With r2SCAN+rVV10, we obtain for a gain peak (mostly the symmetric Sn-H stretch of SnH3 bonded to Ge) in the infrared difference spectrum (after less before, reacting groups only, field normal to the surface, 20 cm-1 line width) of the step SnH4(g) → SnH3* + H* (at the two atoms of one dimer (bare Ge and bare Ge)) on Si(001)-(2×1) slab with the remaining surface sites passivated by hydrogen (2.4 nm² cell) (remark: not checked against measurements; this method's intensities are noisy on Si and Ge, and weak ones by twofold or more; the product may have lower forms) an increase in infrared intensity per cell (equivalent single line of the same height) of 56 km/mol.
With r2SCAN+rVV10, we obtain for a gain peak (mostly the O-H stretch of weakly hydrogen-bonded OH bonded to Si) in the infrared difference spectrum (after less before, reacting groups only, field normal to the surface, 20 cm-1 line width) of the step O-MoCl4* + H2O → O-MoCl3(OH)* + HCl (earlier: MoCl5 binds at O-H and loses Cl as HCl) on (101) surface of α-cristobalite SiO2 with 4.9 Q³ silanols/nm² (1.6 nm² cell) (remark: not checked against measurements; the product may have lower forms) an increase in infrared intensity per cell (equivalent single line of the same height) of 84 km/mol.